{"formula": "Sc5Ni4Rh", "sg": "P4/mmm", "xc": "DFT (r2SCAN)", "ω_p [eV]": 5.29, "rms Fermi velocity ⟨v_F²⟩^(1/2) [×10⁵ m/s]": 5.44, "electrical resistivity times electron MFP [×10⁻¹⁶ Ω m²]": 9.98, "minimum plasma frequency [eV]": 5.27, "max. plasma freq. [eV]": 5.32, "product of bulk resistivity and mean free path (ρ_0λ) along the optimal axis [×10⁻¹⁶ Ω m²]": 9.69}
{"formula": "La3Rh2Al9", "sg": "Immm", "xc": "DFT (r2SCAN)", "ω_p [eV]": 2.54, "rms Fermi velocity ⟨v_F²⟩^(1/2) [×10⁵ m/s]": 3.63, "electrical resistivity times electron MFP [×10⁻¹⁶ Ω m²]": 30.7, "minimum plasma frequency [eV]": 2.31, "max. plasma freq. [eV]": 2.94, "product of bulk resistivity and mean free path (ρ_0λ) along the optimal axis [×10⁻¹⁶ Ω m²]": 23.8}
{"formula": "Sc2ZrP2", "sg": "P4/mbm", "xc": "DFT (r2SCAN)", "ω_p [eV]": 2.55, "rms Fermi velocity ⟨v_F²⟩^(1/2) [×10⁵ m/s]": 2.68, "electrical resistivity times electron MFP [×10⁻¹⁶ Ω m²]": 22.4, "minimum plasma frequency [eV]": 2.25, "max. plasma freq. [eV]": 3.06, "product of bulk resistivity and mean free path (ρ_0λ) along the optimal axis [×10⁻¹⁶ Ω m²]": 15.8}
{"formula": "EuGa2Al2", "sg": "I4/mmm", "xc": "DFT (r2SCAN)", "ω_p [eV]": 3.80, "rms Fermi velocity ⟨v_F²⟩^(1/2) [×10⁵ m/s]": 6.02, "electrical resistivity times electron MFP [×10⁻¹⁶ Ω m²]": 22.7, "minimum plasma frequency [eV]": 3.02, "max. plasma freq. [eV]": 4.14, "product of bulk resistivity and mean free path (ρ_0λ) along the optimal axis [×10⁻¹⁶ Ω m²]": 20.5}
{"formula": "PdPtSe4", "sg": "P2/m", "xc": "r²SCAN+rVV10", "ω_p [eV]": 2.98, "rms Fermi velocity ⟨v_F²⟩^(1/2) [×10⁵ m/s]": 4.64, "electrical resistivity times electron MFP [×10⁻¹⁶ Ω m²]": 27.7, "minimum plasma frequency [eV]": 2.59, "max. plasma freq. [eV]": 3.55, "product of bulk resistivity and mean free path (ρ_0λ) along the optimal axis [×10⁻¹⁶ Ω m²]": 20.8}
{"formula": "MgTiNiPt", "sg": "F-43m", "xc": "DFT (r2SCAN)", "ω_p [eV]": 1.68, "rms Fermi velocity ⟨v_F²⟩^(1/2) [×10⁵ m/s]": 2.34, "electrical resistivity times electron MFP [×10⁻¹⁶ Ω m²]": 42.8}
{"formula": "BaRhZnGa2", "sg": "P4/mmm", "xc": "DFT (r2SCAN)", "ω_p [eV]": 3.29, "rms Fermi velocity ⟨v_F²⟩^(1/2) [×10⁵ m/s]": 3.79, "electrical resistivity times electron MFP [×10⁻¹⁶ Ω m²]": 18.8, "minimum plasma frequency [eV]": 2.99, "max. plasma freq. [eV]": 3.44, "product of bulk resistivity and mean free path (ρ_0λ) along the optimal axis [×10⁻¹⁶ Ω m²]": 16.8}
{"formula": "FeRh4IrPt2", "sg": "P2/m", "xc": "DFT (r2SCAN)", "ω_p [eV]": 4.82, "rms Fermi velocity ⟨v_F²⟩^(1/2) [×10⁵ m/s]": 3.55, "electrical resistivity times electron MFP [×10⁻¹⁶ Ω m²]": 8.55, "minimum plasma frequency [eV]": 2.67, "max. plasma freq. [eV]": 6.61, "product of bulk resistivity and mean free path (ρ_0λ) along the optimal axis [×10⁻¹⁶ Ω m²]": 4.93}
{"formula": "Li4RhH5", "sg": "I4/mmm", "xc": "DFT (r2SCAN)", "ω_p [eV]": 4.27, "rms Fermi velocity ⟨v_F²⟩^(1/2) [×10⁵ m/s]": 6.49, "electrical resistivity times electron MFP [×10⁻¹⁶ Ω m²]": 18.2, "minimum plasma frequency [eV]": 3.96, "max. plasma freq. [eV]": 4.83, "product of bulk resistivity and mean free path (ρ_0λ) along the optimal axis [×10⁻¹⁶ Ω m²]": 15.9}
{"formula": "Rb5Pb3Br12", "sg": "P-62m", "xc": "r²SCAN+rVV10", "ω_p [eV]": 0.59, "rms Fermi velocity ⟨v_F²⟩^(1/2) [×10⁵ m/s]": 1.16, "electrical resistivity times electron MFP [×10⁻¹⁶ Ω m²]": 176, "minimum plasma frequency [eV]": 0.43, "max. plasma freq. [eV]": 0.82, "product of bulk resistivity and mean free path (ρ_0λ) along the optimal axis [×10⁻¹⁶ Ω m²]": 99.0}
{"formula": "Sc12Co6Ag", "sg": "Im-3", "xc": "DFT (r2SCAN)", "ω_p [eV]": 1.67, "rms Fermi velocity ⟨v_F²⟩^(1/2) [×10⁵ m/s]": 1.63, "electrical resistivity times electron MFP [×10⁻¹⁶ Ω m²]": 34.8, "current spin polarisation P [%]": -9}
{"formula": "HfZr2P", "sg": "Cmcm", "xc": "DFT (r2SCAN)", "ω_p [eV]": 2.90, "rms Fermi velocity ⟨v_F²⟩^(1/2) [×10⁵ m/s]": 2.67, "electrical resistivity times electron MFP [×10⁻¹⁶ Ω m²]": 17.5, "minimum plasma frequency [eV]": 2.47, "max. plasma freq. [eV]": 3.58, "product of bulk resistivity and mean free path (ρ_0λ) along the optimal axis [×10⁻¹⁶ Ω m²]": 12.9}
{"formula": "Ta8Nb2Al", "sg": "P-1", "xc": "DFT (r2SCAN)", "ω_p [eV]": 3.97, "rms Fermi velocity ⟨v_F²⟩^(1/2) [×10⁵ m/s]": 3.16, "electrical resistivity times electron MFP [×10⁻¹⁶ Ω m²]": 10.8, "minimum plasma frequency [eV]": 3.55, "max. plasma freq. [eV]": 4.21, "product of bulk resistivity and mean free path (ρ_0λ) along the optimal axis [×10⁻¹⁶ Ω m²]": 9.86}
{"formula": "BaPdBi", "sg": "P6_3/mmc", "xc": "r²SCAN+rVV10", "ω_p [eV]": 3.99, "rms Fermi velocity ⟨v_F²⟩^(1/2) [×10⁵ m/s]": 4.46, "electrical resistivity times electron MFP [×10⁻¹⁶ Ω m²]": 18.8, "minimum plasma frequency [eV]": 1.08, "max. plasma freq. [eV]": 4.83, "product of bulk resistivity and mean free path (ρ_0λ) along the optimal axis [×10⁻¹⁶ Ω m²]": 13.3}
{"formula": "Pr5NiPb3", "sg": "P6_3/mcm", "xc": "DFT (r2SCAN)", "ω_p [eV]": 1.70, "rms Fermi velocity ⟨v_F²⟩^(1/2) [×10⁵ m/s]": 2.15, "electrical resistivity times electron MFP [×10⁻¹⁶ Ω m²]": 41.5, "minimum plasma frequency [eV]": 1.35, "max. plasma freq. [eV]": 2.23, "product of bulk resistivity and mean free path (ρ_0λ) along the optimal axis [×10⁻¹⁶ Ω m²]": 26.2}
{"formula": "Mg6GaSn2", "sg": "Immm", "xc": "DFT (r2SCAN)", "ω_p [eV]": 3.67, "rms Fermi velocity ⟨v_F²⟩^(1/2) [×10⁵ m/s]": 6.79, "electrical resistivity times electron MFP [×10⁻¹⁶ Ω m²]": 26.3, "minimum plasma frequency [eV]": 3.60, "max. plasma freq. [eV]": 3.76, "product of bulk resistivity and mean free path (ρ_0λ) along the optimal axis [×10⁻¹⁶ Ω m²]": 25.1}
{"formula": "MgZn4Al", "sg": "Immm", "xc": "DFT (r2SCAN)", "ω_p [eV]": 9.37, "rms Fermi velocity ⟨v_F²⟩^(1/2) [×10⁵ m/s]": 13.9, "electrical resistivity times electron MFP [×10⁻¹⁶ Ω m²]": 8.02, "minimum plasma frequency [eV]": 8.69, "max. plasma freq. [eV]": 10.26, "product of bulk resistivity and mean free path (ρ_0λ) along the optimal axis [×10⁻¹⁶ Ω m²]": 6.74}
{"formula": "AgZnIn4", "sg": "P4/mmm", "xc": "DFT (r2SCAN)", "ω_p [eV]": 7.43, "rms Fermi velocity ⟨v_F²⟩^(1/2) [×10⁵ m/s]": 12.0, "electrical resistivity times electron MFP [×10⁻¹⁶ Ω m²]": 11.1, "minimum plasma frequency [eV]": 7.10, "max. plasma freq. [eV]": 7.59, "product of bulk resistivity and mean free path (ρ_0λ) along the optimal axis [×10⁻¹⁶ Ω m²]": 10.7}
{"formula": "La7In3N2", "sg": "Cmmm", "xc": "DFT (r2SCAN)", "ω_p [eV]": 2.70, "rms Fermi velocity ⟨v_F²⟩^(1/2) [×10⁵ m/s]": 3.32, "electrical resistivity times electron MFP [×10⁻¹⁶ Ω m²]": 23.6, "minimum plasma frequency [eV]": 2.16, "max. plasma freq. [eV]": 3.10, "product of bulk resistivity and mean free path (ρ_0λ) along the optimal axis [×10⁻¹⁶ Ω m²]": 17.6}
{"formula": "Y3AlSi3", "sg": "Cmcm", "xc": "DFT (r2SCAN)", "ω_p [eV]": 2.92, "rms Fermi velocity ⟨v_F²⟩^(1/2) [×10⁵ m/s]": 3.88, "electrical resistivity times electron MFP [×10⁻¹⁶ Ω m²]": 23.9, "minimum plasma frequency [eV]": 2.63, "max. plasma freq. [eV]": 3.35, "product of bulk resistivity and mean free path (ρ_0λ) along the optimal axis [×10⁻¹⁶ Ω m²]": 18.2}
{"formula": "Sc5HfAl6", "sg": "Immm", "xc": "DFT (r2SCAN)", "ω_p [eV]": 3.02, "rms Fermi velocity ⟨v_F²⟩^(1/2) [×10⁵ m/s]": 3.87, "electrical resistivity times electron MFP [×10⁻¹⁶ Ω m²]": 22.9, "minimum plasma frequency [eV]": 2.75, "max. plasma freq. [eV]": 3.18, "product of bulk resistivity and mean free path (ρ_0λ) along the optimal axis [×10⁻¹⁶ Ω m²]": 21.2}
{"formula": "MnFeSn4", "sg": "I422", "xc": "DFT (r2SCAN)", "ω_p [eV]": 3.02, "rms Fermi velocity ⟨v_F²⟩^(1/2) [×10⁵ m/s]": 3.87, "electrical resistivity times electron MFP [×10⁻¹⁶ Ω m²]": 23.3, "minimum plasma frequency [eV]": 2.81, "max. plasma freq. [eV]": 3.41, "product of bulk resistivity and mean free path (ρ_0λ) along the optimal axis [×10⁻¹⁶ Ω m²]": 19.2}
{"formula": "Ir3AuBi8", "sg": "R-3", "xc": "r²SCAN+rVV10", "ω_p [eV]": 2.86, "rms Fermi velocity ⟨v_F²⟩^(1/2) [×10⁵ m/s]": 3.56, "electrical resistivity times electron MFP [×10⁻¹⁶ Ω m²]": 24.6, "minimum plasma frequency [eV]": 2.77, "max. plasma freq. [eV]": 3.04, "product of bulk resistivity and mean free path (ρ_0λ) along the optimal axis [×10⁻¹⁶ Ω m²]": 23.4}
{"formula": "HfTiB3", "sg": "Cmcm", "xc": "DFT (r2SCAN)", "ω_p [eV]": 4.11, "rms Fermi velocity ⟨v_F²⟩^(1/2) [×10⁵ m/s]": 4.41, "electrical resistivity times electron MFP [×10⁻¹⁶ Ω m²]": 14.1, "minimum plasma frequency [eV]": 3.24, "max. plasma freq. [eV]": 4.96, "product of bulk resistivity and mean free path (ρ_0λ) along the optimal axis [×10⁻¹⁶ Ω m²]": 9.52}
{"formula": "Ca2MnGa3", "sg": "Cmcm", "xc": "DFT (r2SCAN)", "ω_p [eV]": 2.83, "rms Fermi velocity ⟨v_F²⟩^(1/2) [×10⁵ m/s]": 4.62, "electrical resistivity times electron MFP [×10⁻¹⁶ Ω m²]": 29.6, "minimum plasma frequency [eV]": 1.13, "max. plasma freq. [eV]": 3.74, "product of bulk resistivity and mean free path (ρ_0λ) along the optimal axis [×10⁻¹⁶ Ω m²]": 18.2}
{"formula": "Sc4FeRh5", "sg": "P4/mmm", "xc": "DFT (r2SCAN)", "ω_p [eV]": 2.45, "rms Fermi velocity ⟨v_F²⟩^(1/2) [×10⁵ m/s]": 3.38, "electrical resistivity times electron MFP [×10⁻¹⁶ Ω m²]": 33.1, "minimum plasma frequency [eV]": 2.01, "max. plasma freq. [eV]": 2.64, "product of bulk resistivity and mean free path (ρ_0λ) along the optimal axis [×10⁻¹⁶ Ω m²]": 27.8}
{"formula": "Y3InO", "sg": "C2/c", "xc": "DFT (r2SCAN)", "ω_p [eV]": 2.27, "rms Fermi velocity ⟨v_F²⟩^(1/2) [×10⁵ m/s]": 3.45, "electrical resistivity times electron MFP [×10⁻¹⁶ Ω m²]": 35.4, "minimum plasma frequency [eV]": 1.54, "max. plasma freq. [eV]": 3.04, "product of bulk resistivity and mean free path (ρ_0λ) along the optimal axis [×10⁻¹⁶ Ω m²]": 21.5}
{"formula": "Sc3Pd4In2", "sg": "P-3m1", "xc": "DFT (r2SCAN)", "ω_p [eV]": 3.12, "rms Fermi velocity ⟨v_F²⟩^(1/2) [×10⁵ m/s]": 3.28, "electrical resistivity times electron MFP [×10⁻¹⁶ Ω m²]": 17.9, "minimum plasma frequency [eV]": 2.44, "max. plasma freq. [eV]": 3.40, "product of bulk resistivity and mean free path (ρ_0λ) along the optimal axis [×10⁻¹⁶ Ω m²]": 15.5}
{"formula": "La3Co7C2", "sg": "R-3m", "xc": "DFT (r2SCAN)", "ω_p [eV]": 1.38, "rms Fermi velocity ⟨v_F²⟩^(1/2) [×10⁵ m/s]": 1.72, "electrical resistivity times electron MFP [×10⁻¹⁶ Ω m²]": 49.3, "minimum plasma frequency [eV]": 0.88, "max. plasma freq. [eV]": 1.58, "product of bulk resistivity and mean free path (ρ_0λ) along the optimal axis [×10⁻¹⁶ Ω m²]": 39.0}
{"formula": "Ti6IrIn", "sg": "Pm-3", "xc": "DFT (r2SCAN)", "ω_p [eV]": 1.94, "rms Fermi velocity ⟨v_F²⟩^(1/2) [×10⁵ m/s]": 1.38, "electrical resistivity times electron MFP [×10⁻¹⁶ Ω m²]": 19.9}
{"formula": "Ti4Ni15Zn", "sg": "P4/mmm", "xc": "DFT (r2SCAN)", "ω_p [eV]": 2.33, "rms Fermi velocity ⟨v_F²⟩^(1/2) [×10⁵ m/s]": 3.16, "electrical resistivity times electron MFP [×10⁻¹⁶ Ω m²]": 36.8, "minimum plasma frequency [eV]": 1.76, "max. plasma freq. [eV]": 2.57, "product of bulk resistivity and mean free path (ρ_0λ) along the optimal axis [×10⁻¹⁶ Ω m²]": 28.2}
{"formula": "ZrMnAs", "sg": "P-62m", "xc": "DFT (r2SCAN)", "ω_p [eV]": 2.18, "rms Fermi velocity ⟨v_F²⟩^(1/2) [×10⁵ m/s]": 2.49, "electrical resistivity times electron MFP [×10⁻¹⁶ Ω m²]": 28.0, "minimum plasma frequency [eV]": 2.10, "max. plasma freq. [eV]": 2.22, "product of bulk resistivity and mean free path (ρ_0λ) along the optimal axis [×10⁻¹⁶ Ω m²]": 27.5}